In(OH)2(H2O)-PH2 + H2O2 reaction in water (In–P bond oxidation, cluster model of InP), 3 further explicit waters, etchant at 1 mol/L, multistep oxidation | ωB97M-V/SMD//B3LYP-D4 (remark: this method missed its lab check; includes the metal's uptake of water; the metal may hold too few waters) | ΔE_TS4 for 2-fold H transfer vs. separated reactants -343.9 kJ/mol | electronic energy ΔE of transition state 5 (In–P scission) with respect to the free reactants -362.5 kJ/mol